| crystal | symmetry | functional | lattice constant a [Å] | lattice constant c [Å] | density [g/cm³] | mean distance to the nearest neighbour [Å] |
|---|---|---|---|---|---|---|
| Cu6PAs | P4/mmm | GGA-PBEsol | 3.648 | 7.268 | 8.364 | 2.541 |